First-principles data

Crystal & System & Method & Remark & Result \\
\hline
missing O atom with N added, near the boundary of amorphous Al2O3 on amorphous InGa3Zn2O8 & a-Al2O3 side of interface 1, d = 5.2 Å & HISS & one site in one model; includes a wider rearrangement of the stack; the same calculation in HSE06 missed its lab check & ε(+3/+1) − E_VBM, a-InGa3Zn2O8 2.42 eV; ε(+2/0) − E_VBM, a-InGa3Zn2O8 2.31 eV \\
freestanding ZnO thin film with (0001) orientation and 7 cation layers derived from the wurtzite structure (P63mc) & 2×2 cell, with 2 × (OH⁻ added on the positive face and H⁺ added on the negative face), doped with 1 In for Zn and 1 N for O per 36 Å² cell, dopants in the middle layers & PBEsol on r2SCAN+rVV10 geometries & not checked against measurements & solution energy (taking up bixbyite In2O3 and NH3 and giving off wurtzite ZnO and H2O) 1.952 eV per In \\